Within DFT (r2SCAN), a neutral interstitial Li atom in rhombohedral Ca2AgO6I [R3] (pure-element reservoirs, 30-atom supercell) is found to have a formation energy of -1.12 eV.

Within DFT (PBEsol), a neutral vacant Ti site (13-fold site) in hexagonal Ti6FeGe2 [P-62m] (pure-element reservoirs, 27-atom supercell) is found to have a formation energy of 2.90 eV.

A neutral interstitial N atom in tetragonal NbCuAl2 [P4/mmm] (pure-element reservoirs, 32-atom supercell) was studied in BEEF-vdW (remark: doubtful: it includes the strain energy of another functional's geometry), where its formation energy equals 0.61 eV.

A neutral Sn vacancy in Ba2SnTe3 [P-3m1] (24-atom cell, from the pure elements) was studied in DFT (r2SCAN), where its formation energy equals 2.26 eV.

A neutral vacant O site (2-fold site) in orthorhombic BaPbHf2O6 [Amm2] (pure-element reservoirs, 30-atom supercell) was studied in DFT (PBEsol), where its formation energy equals 5.17 eV.

A neutral interstitial O atom in cubic AuCuSi [F-43m] (pure-element reservoirs, 24-atom supercell) was studied in hybrid DFT (HSE06) (remark: doubtful: it includes the strain energy of another functional's geometry), where its formation energy equals -0.83 eV.

Within TM, a neutral interstitial H atom in tetragonal TaIr2Ga [P4/mmm] (pure-element reservoirs, 32-atom supercell) (remark: doubtful: it includes the strain energy of another functional's geometry) is found to have a formation energy of 0.15 eV.

Within r2SCAN+D3(BJ), a neutral vacant C site (site 1 of 2) in orthorhombic C3N [Cmmm] (supercell size: 32 atoms, chemical potential limit: C-rich) is found to have a formation energy of 7.94 eV.

A neutral Se-on-S antisite defect (site 2 of 2) in triclinic Pb8S4Se3Te [P-1] (pure-element reservoirs, 32-atom supercell) was studied in DFT (r2SCAN), where its formation energy equals 0.03 eV.

Within hybrid DFT (HSE06), a neutral vacant La site (3-fold site) in orthorhombic La5Si2Te [Fmmm] (pure-element reservoirs, 32-atom supercell) (remark: doubtful: it includes the strain energy of another functional's geometry) is found to have a formation energy of 1.19 eV.

Within DFT (r2SCAN), a neutral vacant Al site (next to 10 Mg) in triclinic BaMg9Al3 [P-1] (pure-element reservoirs, 26-atom supercell) (remark: doubtful) is found to have a formation energy of 0.88 eV.

A neutral V vacancy in TiVAl2 [P4/mmm] (36-atom cell, from the pure elements) was studied in MACE-MPA-0 (machine-learned potential), where its formation energy equals 1.43 eV.

A neutral vacant Nb site in tetragonal Nb2VSi2 [P4/mbm] (pure-element reservoirs, 30-atom supercell) was studied in hybrid DFT (HSE06) (remark: doubtful: it includes the strain energy of another functional's geometry), where its formation energy equals 3.15 eV.

A neutral vacant Ag site (site 1 of 2) in monoclinic CsRbAg2HfSe4 [P2] (pure-element reservoirs, 36-atom supercell) was studied in mBEEF (remark: doubtful: it includes the strain energy of another functional's geometry), where its formation energy equals 1.29 eV.

A neutral Sc vacancy (site 3 of 3) in Sc5Se4S [Immm] (30-atom cell, from the pure elements) was studied in DFT (PBEsol), where its formation energy equals 0.94 eV.

A neutral vacant In site (site 2 of 6) in orthorhombic In6P2AsSb3 [Pmm2] (pure-element reservoirs, 24-atom supercell) was studied in DFT (PBEsol), where its formation energy equals 2.46 eV.

A neutral Nb vacancy (site 1 of 2) in Nb2Mo4IrAl [Pm] (32-atom cell, from the pure elements) was studied in DFT-LDA (remark: doubtful: it includes the strain energy of another functional's geometry), where its formation energy equals 3.64 eV.

A neutral vacant Ti site in tetragonal Ti2WIn [P4/mmm] (pure-element reservoirs, 32-atom supercell) was studied in r2SCAN+SOC, where its formation energy equals 3.21 eV.

A neutral Mn-on-Ta antisite in TaMnPt2 [P4/mmm] (32-atom cell, from the pure elements) was studied in DFT (r2SCAN), where its formation energy equals -0.37 eV.

A neutral Co vacancy (site 1 of 4) in WCo4NiSi9 [R3m] (45-atom cell, from the pure elements) was studied in hybrid DFT (HSE06) (remark: doubtful: it includes the strain energy of another functional's geometry), where its formation energy equals 2.31 eV.

A neutral W vacancy (site 3 of 3) in W7Mo5 [Cmmm] (24-atom cell, W-rich) was studied in hybrid DFT (HSE06) (remark: doubtful: it includes the strain energy of another functional's geometry), where its formation energy equals 4.10 eV.

A neutral vacant N site (next to 4 In) in trigonal In2AlN2As [P3m1] (pure-element reservoirs, 24-atom supercell) was studied in DFT-LDA (remark: doubtful: it includes the strain energy of another functional's geometry), where its formation energy equals 2.01 eV.

A neutral interstitial B atom in monoclinic Ba3Zn4Ge2 [C2/m] (pure-element reservoirs, 27-atom supercell) was studied in hybrid DFT (HSE06) (remark: doubtful: it includes the strain energy of another functional's geometry), where its formation energy equals 2.01 eV.

Within DFT (PBEsol), a neutral vacant Mo site (site 1 of 4) in monoclinic V3Mo5N8 [P2/m] (pure-element reservoirs, 32-atom supercell) is found to have a formation energy of 3.08 eV.

A neutral Se-on-S antisite defect (site 2 of 3) in monoclinic Pb4S3Se [P2/m] (pure-element reservoirs, 32-atom supercell) was studied in DFT-LDA (remark: doubtful: it includes the strain energy of another functional's geometry), where its formation energy equals 0.08 eV.

A neutral interstitial C atom in trigonal Ni2H [P-3m1] (supercell size: 27 atoms, chemical potential limit: Ni-rich) was studied in SevenNet-0 (machine-learned potential), where its formation energy equals 0.47 eV.

Within DFT (PBEsol), a neutral vacant Se site (site 1 of 2) in rhombohedral Pd3NiSe6 [R3] (pure-element reservoirs, 30-atom supercell) is found to have a formation energy of 1.32 eV.

A neutral vacant S site (site 3 of 3) in monoclinic Pb8S5SeTe2 [P2/m] (pure-element reservoirs, 32-atom supercell) was studied in DFT-LDA (remark: doubtful: it includes the strain energy of another functional's geometry), where its formation energy equals 2.74 eV.

A neutral Al vacancy (site 3 of 4) in Ti2NbAl9 [Immm] (36-atom cell, from the pure elements) was studied in DFT (PBEsol), where its formation energy equals 2.77 eV.

A neutral Ga vacancy (site 3 of 3) in La2Au3ZnGa4 [P-4m2] (30-atom cell, from the pure elements) was studied in MACE-MPA-0 (machine-learned potential), where its formation energy equals 1.44 eV.

Within rVV10, a neutral interstitial H atom in hexagonal WMoS4 [P-6m2] (pure-element reservoirs, 24-atom supercell) is found to have a formation energy of 1.64 eV.

A neutral Ga-on-Al antisite defect (10-fold site) in tetragonal Ca2Ga2Al5 [P4/mmm] (pure-element reservoirs, 36-atom supercell) was studied in MS2 (remark: doubtful: it includes the strain energy of another functional's geometry), where its formation energy equals -0.16 eV.